PET-MAD-S 1.6 (machine-learned potential) gives the (010) surface of PdGaF6 (P-1) (3.7 Å film) a surface formation energy of 0.5 J/m2. PBEsol+DMFT predicts that a slab model of the (101) surface of Fe₄CoSi (approximately 11 Å thick, indexed in the unit cell of the ordered structure) has a calculated bandgap of 0.0 eV. WC predicts that TiAl₈ (I4/mmm) has a calculated bandgap of 0.0 eV. MACE-MPA-0 (machine-learned potential) gives Mg3Ge2 (P43212) (remark: doubtful: it relaxed to a cell whose proportions differ from the given one's by over 8%) a bulk modulus B0 of 44 GPa. BLYP+U gives Ca₄MnHgO₆ (C2/m) a largest single-site spin moment (m_max) of 4.582 μ_B. DFT-LDA gives the Mg₂Sc₆N(111) surface (Fm-3m) (d_slab = 20.9 Å) an average DOS within approximately ±0.2 eV of the Fermi level of 1.419 states/eV per atom. DFT-LDA gives Rh₃Pt₁₃ (Amm2) an average DOS within approximately ±0.4 eV of the Fermi level of 1.599 states/eV per atom. r2SCAN meta-GGA gives the Ba₃Lu₂O₆(101) surface (I4/mmm) (d_slab = 12.6 Å) a calculated smallest direct gap of 3.069 eV. HSE06 hybrid DFT gives the YAuSi(10-10) surface (P-62m) (d_slab = 12.0 Å) a work function Φ of 2.8 eV. HSE06 hybrid DFT predicts that Hf₂CS (R3m) has a bulk modulus B0 of 186 GPa. DFT-LDA predicts that the Sc₄Rh₂Ga(0001) surface (R-3m) (d_slab = 7.3 Å) has an average DOS within approximately ±0.2 eV of the Fermi level of 0.602 states/eV per atom. PBE0 gives Ba₂SrTeO₆ (R-3) a calculated maximum gap around the Fermi energy of 6.014 eV and a calculated gap between the highest occupied and lowest unoccupied levels of 6.014 eV. r2SCAN meta-GGA gives Ta₆W₅Al (Immm) an average DOS within approximately ±0.4 eV of the Fermi level of 0.663 states/eV per atom. HSEsol predicts that the P_{As} defect in Cu₉SbAs₂S₁₂ (I-42m) (1 out of 4) has an average DOS within approximately ±0.4 eV of the Fermi level of 0.004 states/eV per atom. DFT (PBEsol) gives the Zr_{Ta} defect (11-fold site) in Ta₅Cu₄Ge₄ (P-1) (1 out of 10) an average DOS within approximately ±0.4 eV of the Fermi level of 0.314 states/eV per atom. HSE06 hybrid DFT gives rocksalt aluminum nitride a calculated maximum gap around the Fermi energy of 6.127 eV and a calculated gap between the highest occupied and lowest unoccupied levels of 6.127 eV. Experiment gives AlN (2H, P63mc) a band gap of 6.2 eV (direct). r2SCAN+rVV10 gives the (110) surface of Au5Ag4Ge (P4/mmm) (8.2 Å film) an average DOS within approximately ±0.2 eV of the Fermi level of 0.325 states/eV per atom. r2SCAN+rVV10 predicts that the (110) surface of MgSc2Fe (P4/mmm) (8.8 Å film) has a work function Φ of 3.8 eV. r2SCAN meta-GGA gives the V_{Ge}⁰ defect (3-fold site) in Sr₂PdGe₂ (C2/m) (relative to the pure elements, supercell of 30 atoms) a defect formation energy of 1.7 eV. DFT (PBEsol) predicts that ordered Al₀.₅In₀.₅ (Pmma) has an average DOS within approximately ±0.4 eV of the Fermi level of 0.445 states/eV per atom and a ΔH_mix from the P63/mmc end members Al and In of 149.3 meV/atom. r2SCAN+rVV10 gives Cl substituting for Ge in cubic antiperovskite Ca3GeO (Pm-3m) (1 in 8) (remark: doubtful: the k-mesh, or the interpolation on it, may be too coarse) a substitutional energy of 1.0 eV. r2SCAN meta-GGA predicts that a (001) film of Ba2CoN2 (about 13 Å thick (on the ordered crystal's own axes)) (remark: doubtful) has a work function Φ of 1.4 eV. DFT (PBEsol) gives ordered Si₀.₅Sn₀.₅ (C2) a calculated smallest direct gap of 0.683 eV. r2SCAN+D3(BJ) predicts that TiNi2Te3 (P21/m) has an average DOS within approximately ±0.4 eV of the Fermi level of 0.765 states/eV per atom.